With DFT (r2SCAN), we obtain for the neutral P_{In} defect (site 1 of 2) in ordered In0.5Ga0.5P (P-4m2, #115) (32-site supercell, all Δμ = 0 relative to the elemental phases) (remark: doubtful: the cell, or its vacuum, may be too small for this result) a defect formation energy of 2.5 eV.
With hybrid DFT (HSE06), we obtain for the CdInSbSe(11-20) surface (R3m, #160) (t_film = 11.2 Å) a mean nearest-neighbor separation of 2.680 Å, a height difference between the highest and lowest nuclei in the film of 9.873 Å and a minimum atomic pair distance r_min of 2.589 Å.